First-principles data

According to HSE06, Li substituting for Au (site 2 of 3) in La2Au4AgGa3 (C222) (1 in 12) has a substitution energy of 0.37 eV.
At the r2SCAN+D4 level, a gallium-for-zinc substitution (site 2 of 2) in BeZn3O4 (Pmn21) (1 in 12) shows a substitution energy of 0.59 eV.